First-principles data

## Rb2Au3Tl [Pmma]
r2SCAN meta-GGA results
spectral reflectance R(λ) at 450 nm: 49 %
spectral reflectance R(λ) at 550 nm: 53 %
spectral reflectance R(λ) at 633 nm: 56 %
spectral reflectance R(λ) at 650 nm: 56 %